Simulation summary

We ran r²SCAN on Te substituting for Br in NaBrF2 in P63/mmc (1 in 8) and found that its lattice constant a is 3.733 Å, its lattice constant c is 11.93 Å, its mean distance from the doped site to its 2 nearest neighbours is 2.156 Å and its change in volume per atom is 0.733 %.

We ran BEEF-vdW on Sc4CSe2S in No. 119 and found that its volume is 18.3 Å³ per atom.

When a neutral vacant hafnium site (Va_Hf) (site 1 of 3) in Hf3S4Te2 in No. 156 (supercell of 36 atoms) is calculated with rVV10 (remark: doubtful: the cell, or its vacuum, may be too small for this result), the density of states within about 0.4 eV of the Fermi level is 0.221 states/eV per atom.

When a neutral hydrogen interstitial defect (H_i) in platinum boride Pt2B in No. 70 (supercell of 24 atoms) is calculated with LAK, the density of states within about 0.4 eV of the Fermi level is 0.253 states/eV per atom.

We ran BEEF-vdW on Ti substituting for Sn (site 2 of 2) in NbMoSn2S8 in Pmm2 (1 in 4) and found that its density of states within about 0.4 eV of the Fermi level is 0.509 states/eV per atom.

When Bi substituting for Pd in L12 Pd3Sn in Pm-3m (1 in 24) is calculated with AM05 (remark: doubtful: it includes the strain energy of another functional's geometry), the substitution energy is 1.90 eV.

When Co2Rh3PtNi2 intermetallic in No. 8 is calculated with r²SCAN, the density of states within about 0.4 eV of the Fermi level is 0.972 states/eV per atom, the spin polarisation near the Fermi level is -51.73 %, the largest spin moment on one atom is 2.217 μB and the energy of mixing from Co5PtNi2 and Rh5PtNi2 in the Cm structure is -13.26 meV/atom.

We ran GGA-PBEsol on a substitutional iridium impurity at the gallium site (Ir_Ga) in V2GaC MAX phase (25% Ir-doped) and found that its density of states within about 0.4 eV of the Fermi level is 0.541 states/eV per atom.

When a neutral niobium antisite on the aluminum site (Nb_Al) in aluminum niobium oxide AlNbO4 in No. 15 (supercell of 24 atoms) is calculated with r²SCAN (remark: doubtful), the net spin moment of the cell is 2 μB.

When the (100) surface of yttrium nickel zinc silicide YNiZnSi2 in No. 119 (7.8 Å thick film) is calculated with PBEsol+DMFT, the largest lasting moment of a d shell in the paramagnet is 0.063 μB, the largest instantaneous moment of a d shell is 0.962 μB and the mass enhancement of the quasiparticles is 1.084.

We ran SevenNet-l3i5 (machine-learned potential) on a substitutional germanium impurity at the silicon site (Ge_Si) in Cu2CdSiS4 in No. 31 (1 in every 4 substituted) and found that its substitution energy is 0.89 eV.

When a substitutional mercury impurity at the antimony site (Hg_Sb) in SbAsS3 in No. 62 (1 in every 8 substituted) is calculated with r2SCAN+rVV10 (remark: doubtful: the cells may differ in a second way, such as a distortion that only some of them made, so their differences needn't come from the stated change), the calculated widest gap near the Fermi level is 1.502 eV and the calculated gap between filled and empty levels is 0.000 eV. In experiments on SbAsS3 (amorphous), the optical gap is 1.93 eV (film, 298 K, indirect allowed Tauc fit, as-prepared, optical transmission).